Within HSE, LuCuSe2 in R-3m is found to have a volume of 28.0 A^3/atom. S5SeSr4 in Cm, monoclinic was studied in r2SCAN+D3(BJ)-ATM, where its volume equals 25.9 A^3/atom. Within vdW-DF3-opt1, Mo5Si in Cmmm, orthorhombic is found to have a volume of 14.9 A^3/atom. Sr2AlTaO6 in C2/m was studied in r²SCAN, where its volume equals 11.8 A^3/atom.